DFT results

formula  system  method  remark  result
clean W(110)  reaction SiH(NMe2)3 → SiH(NMe2)2* + NMe2* (SiH(NMe2)3 = tris(dimethylamino)silane) at a full inhibitor layer of (dimethylamino)trimethylsilane (bound by SiMe3(NMe2) → SiC5H14N* + ½ H2; 2.0 per nm²), supercell area of 1.48 nm²  optB88-vdW//r2SCAN+rVV10  not checked against measurements; an unconfirmed saddle; other bonds change too; the inhibitors move aside, over an unknown barrier  ETS relative to the separated reactants 0.97 eV; activation barrier from the adsorbed state 1.84 eV; transition-state energy difference between the inhibited and uninhibited surfaces (inhibited − uninhibited, each at its best site) 2.59 eV
clean Ru(0001)  reaction MoO2Br2 → MoOBr2* + O*, supercell area of 1.01 nm²  rev-vdW-DF2//r2SCAN+rVV10  r2SCAN+rVV10 missed its lab check on barriers; a higher saddle may lie on the way; a lower path may exist; a structure isn't fully relaxed  ETS relative to the separated reactants -2.23 eV
amorphous Si₃N₄ with 4.3 NH₂ and 4.3 NH per 100 Å² of surface  reaction [C3H4F3S]* + MoCl5 → Cl* + [C3H4F3S]MoCl4 at a full inhibitor layer of CF3C2H4SH (bound by CF3C2H4SH + NH2* → C3H4SF3* + NH3; 3.4 per nm²), less one molecule per cell,, supercell area of 1.16 nm²  optB88-vdW//r2SCAN+rVV10  not checked against measurements; its edge-sharing tetrahedra may be unusually reactive; one patch of a glass that a learned potential made; the reference layer relaxed to a lower form; the slab has a lower form  ETS relative to the separated reactants -0.11 eV; activation barrier from the adsorbed state 1.12 eV; ΔEr for forming the adsorbed products from the non-interacting reactants -1.32 eV; E(separated products) − E(separated reactants) -0.04 eV
amorphous SiO2 with 4.1 OH per nm²  reaction [C2H2N3]* + Ru(EtCp)2 → EtCp* + [C2H2N3]Ru(EtCp) (Ru(EtCp)2 = bis(ethylcyclopentadienyl)ruthenium) at a full inhibitor layer of 1,2,4-triazole (bound by triazole + OH* → C2H2N3* + H2O; 3.4 per nm²), less one molecule per cell,, 1.45 nm² cell  HSE06-D3(BJ)//r2SCAN+rVV10  not checked against measurements; a higher saddle may lie on the way; from a constrained structure, not a true saddle; one patch of a glass that a learned potential made; the slab has a lower form  ETS relative to the separated reactants 2.82 eV; activation barrier from the adsorbed state 3.81 eV
bare TiN(100) slab  reaction [C2H6N]* + Ru(tmm)(CO)3 → [C2H6N]Ru(tmm)(CO)2* + CO (Ru(tmm)(CO)3 = tricarbonyl(trimethylenemethane)ruthenium) at a full inhibitor layer of bis(dimethylamino)dimethylsilane (bound by SiMe2(NMe2)2 → SiC4H12N* + C2H6N*; 1.1 per nm²), supercell area of 1.78 nm²  r2SCAN+rVV10  not checked against measurements; its electronic state is in doubt  ETS relative to the separated reactants 0.82 eV; activation barrier from the adsorbed state 1.59 eV
bare Mo(110)  reaction Mo(PhEt)2 → C16H19Mo* + H* (by C-H scission; Mo(PhEt)2 = bis(ethylbenzene)molybdenum) at a full inhibitor layer of pyridine (bound by pyridine → C5H4N* + ½ H2; 4.6 per nm²), less one molecule per cell,, 1.54 nm² cell  r2SCAN+rVV10  not checked against measurements; a spectator ligand has slipped on or left its metal; a structure isn't fully relaxed  ETS relative to the separated reactants 1.19 eV; transition-state energy difference between the inhibited and uninhibited surfaces (inhibited − uninhibited, each at its best site) 4.71 eV; ΔEr for forming the adsorbed products from the non-interacting reactants -0.12 eV
a-Al₂O₃ (7.2 OH/nm²)  reaction [CH3O3S]* + MoO2Cl2 → Cl* + [CH3O3S]MoO2Cl at a full inhibitor layer of methanesulfonic acid (bound by MeSO3H + OH* → CH3SO3* + H2O; 3.6 per nm²), less one molecule per cell,, supercell area of 1.11 nm²  r2SCAN+rVV10  not checked against measurements; one patch of a glass that a learned potential made; the slab has a lower form  ETS relative to the separated reactants 0.55 eV; activation barrier from the adsorbed state 1.84 eV; ΔEr for forming the adsorbed products from the non-interacting reactants -0.88 eV; E(separated products) − E(separated reactants) 0.69 eV
amorphous HfO2 with 6.7 OH per nm²  reaction O-H* + TiCl4 → O-TiCl3* + HCl, 1.19 nm² cell  rev-vdW-DF2//r2SCAN+rVV10  r2SCAN+rVV10 missed its lab check on barriers; one patch of a glass that a learned potential made  ETS relative to the separated reactants -1.00 eV